| Compound | Symmetry | Theory | Result |
|---|---|---|---|
| Al3Nb4 | I4/mmm, no. 139 | r2SCAN | theoretical density 6.176 g/cm3; mean nearest-neighbour (NN) spacing 2.801 angstrom; a 3.431 angstrom; c-axis lattice parameter 20.68 angstrom; average of the 9 shortest interatomic distances from the Nb site 2.833 angstrom |
| Al4GaN2As3 | I-4m2, no. 119 | HSE06 | theoretical density 4.179 g/cm3; mean nearest-neighbour (NN) spacing 2.212 angstrom; a 3.692 angstrom; c-axis lattice parameter 25.09 angstrom; average of the 4 shortest interatomic distances from the N site 2.040 angstrom |
| VCrPt6 | P-6m2 | r2SCAN | theoretical density 17.90 g/cm3; a 5.491 angstrom; c-axis lattice parameter 4.525 angstrom; average of the 12 shortest interatomic distances from the V site 2.748 angstrom |
| ordered Zr0.75Ti0.25Se2 | P-43m, no. 215 | HSE06 | theoretical density 5.708 g/cm3; mean nearest-neighbour (NN) spacing 2.600 angstrom; a 6.521 angstrom; mean first-shell distance at the Se site 2.639 angstrom |
| Y8C2BiPb3 | Amm2, no. 38 | r2SCAN | theoretical density 6.984 g/cm3; mean nearest-neighbour (NN) spacing 2.665 angstrom; a 6.823 angstrom; cell parameter along the b axis 6.822 angstrom; c-axis lattice parameter 16.00 angstrom; average of the 9 shortest interatomic distances from the Pb site 3.348 angstrom |
| Pt2SnHfS8 | P2/m, no. 10 | r²SCAN+rVV10 | theoretical density 6.249 g/cm3; mean nearest-neighbour (NN) spacing 2.467 angstrom; a 6.237 angstrom; cell parameter along the b axis 3.588 angstrom; c-axis lattice parameter 11.21 angstrom; lattice angle β of the conventional cell 90.62 ° |
| FeRh4 | R-3m, no. 166 | PBEsol | theoretical density 11.82 g/cm3; mean nearest-neighbour (NN) spacing 2.603 angstrom; a 2.657 angstrom; c-axis lattice parameter 32.22 angstrom; average of the 12 shortest interatomic distances from the Fe site 2.612 angstrom |
| In2BAs3 | I4/mmm, no. 139 | r2SCAN | theoretical density 6.332 g/cm3; mean nearest-neighbour (NN) spacing 2.396 angstrom; a 3.716 angstrom; c-axis lattice parameter 17.67 angstrom; average of the 6 shortest interatomic distances from the B site 2.413 angstrom |
| SnTaHfS6 | P3m1, no. 156 | r²SCAN+D3(BJ) | theoretical density 5.766 g/cm3; mean nearest-neighbour (NN) spacing 2.520 angstrom; a 3.550 angstrom; c-axis lattice parameter 17.69 angstrom; average of the 3 shortest interatomic distances from the S site 2.520 angstrom |
| HgCdTl4Te4 | P2/m, no. 10 | PBEsol | theoretical density 8.118 g/cm3; mean nearest-neighbour (NN) spacing 2.900 angstrom; a 7.167 angstrom; cell parameter along the b axis 4.705 angstrom; c-axis lattice parameter 9.957 angstrom; lattice angle β of the conventional cell 91.62 ° |
| CdCu2O3 | Cmmm | r2SCAN | theoretical density 6.872 g/cm3; mean nearest-neighbour (NN) spacing 1.990 angstrom; a 3.869 angstrom; cell parameter along the b axis 11.37 angstrom; c-axis lattice parameter 3.159 angstrom; average of the 8 shortest interatomic distances from the Cd site 2.479 angstrom |
| C8O4Te2 | Pca21, no. 29 | r²SCAN+D3(BJ) | theoretical density 3.068 g/cm3; mean nearest-neighbour (NN) spacing 1.378 angstrom; a 15.49 angstrom; cell parameter along the b axis 6.097 angstrom; c-axis lattice parameter 9.517 angstrom; average of the 2 shortest interatomic distances from the Te site 2.072 angstrom |